Within r²SCAN+rVV10, La5PTe4 in I4/mmm is found to have an occupied Te 5s band centre relative to EF of -12.16 eV, an electron occupation of the 5p subshell per tellurium atom of 4.4 and an occupied Te 5p band centre relative to EF of -3.91 eV. Nb₂Te₂S in P2₁/m was studied in DFT-r2SCAN, where its EFG tensor eigenvalue Vzz for S equals 1.84 ×10²¹ V/m², its ηQ(S) equals 0.98, its size of the S NMR quadrupolar coupling CQ equals 3.09 MHz and its highest S NQR frequency equals 1.77 MHz.